First-principles data

Within rev-vdW-DF2, CHCC(C)CC adsorbed on Ru(10-11) is found to have a shortest C-Ru distance (adsorbate C, surface Ru) of 1.95 Å, a maximum C–C bond distance in the adsorbate of 1.46 Å and a C–H bond length in the adsorbate of 1.09 Å.